Simulation summary

| crystal | space group | system | theory | result | experiment |
|---|---|---|---|---|---|
| TiNbCo6 | P63/mmc | - | DFT-PBE | cell parameter a 5.141 angstrom; lattice constant c 8.375 angstrom | - |
| Nb4V2Si5 | Ibam, #72 | - | DFT-PBE | cell parameter a 7.887 angstrom; b-axis length 16.49 angstrom; lattice constant c 5.022 angstrom | - |
| ordered SnS1.5Se0.5 | Ima2, #46 | +1% biaxial strain in the (001) plane | DFT-PBEsol | cell parameter a 7.551 angstrom; b-axis length 10.56 angstrom; lattice constant c 7.318 angstrom; calculated density 4.698 g/cm3; mean NN distance 2.598 angstrom; shortest Sn–X distance (X in the first shell) 2.571 angstrom | - |
| ZnIn2 | I4/mcm | - | DFT-PBE | cell parameter a 7.031 angstrom; lattice constant c 5.575 angstrom; calculated density 7.109 g/cm3; mean NN distance 2.928 angstrom | - |
| LuEuGa2 | Pbcm | - | PBE+U | cell parameter a 5.825 angstrom; b-axis length 11.62 angstrom; lattice constant c 5.647 angstrom | - |
| CsBiF4 | R-3m | at 1.5 GPa | DFT-r2SCAN | cell parameter a 4.159 angstrom; lattice constant c 23.14 angstrom; calculated density 6.006 g/cm3; mean NN distance 2.413 angstrom; shortest Cs–X distance (X in the first shell) 2.900 angstrom; maximum first-shell bond length around cesium 2.900 angstrom | - |
| NbSiC2 | P63mc, #186 | at 4 GPa | DFT-PBE | cell parameter a 3.202 angstrom; lattice constant c 10.97 angstrom; calculated density 4.944 g/cm3; mean NN distance 1.952 angstrom; shortest Nb–X distance (X in the first shell) 2.040 angstrom; maximum first-shell bond length around niobium 2.187 angstrom | - |
| PbFCl-type CaFCl | - | - | DFT-PBEsol | cell parameter a 3.851 angstrom; lattice constant c 6.751 angstrom; calculated density 3.135 g/cm3; mean NN distance 2.536 angstrom | a = 3.9 Å (PbFCl type) |
| Cd2Zn6S7Se | Cm, #8 | +0.75% biaxial strain in the (010) plane | DFT-PBEsol | cell parameter a 26.75 angstrom; b-axis length 3.855 angstrom; lattice constant c 6.773 angstrom; calculated density 4.524 g/cm3; mean NN distance 2.360 angstrom; shortest S–X distance (X in the first shell) 2.316 angstrom | - |
| Ga4N3Cl3 | - | 2D slab, -2% uniaxial strain along a shortest lattice vector | DFT (LDA) | cell parameter a 3.162 angstrom; b-axis length 16.21 angstrom; mean NN distance 1.937 angstrom; distance between the outermost atomic planes 5.527 angstrom; shortest Cl–X distance (X in the first shell) 2.103 angstrom; maximum first-shell bond length around chlorine 2.270 angstrom | - |
| NbWO4 | Cmmm, #65 | -2.4% biaxial strain in the (100) plane | DFT (LDA) | cell parameter a 6.996 angstrom; b-axis length 6.831 angstrom; lattice constant c 2.687 angstrom; calculated density 8.815 g/cm3; mean NN distance 1.950 angstrom; shortest W–X distance (X in the first shell) 1.949 angstrom | - |
| W3Hf5Si6Ge2 | Pmm2, #25 | -2.4% uniaxial strain along [010] | DFT-PBEsol | cell parameter a 3.257 angstrom; b-axis length 7.910 angstrom; lattice constant c 10.25 angstrom; calculated density 11.05 g/cm3; mean NN distance 2.616 angstrom; shortest Ge–X distance (X in the first shell) 2.580 angstrom | - |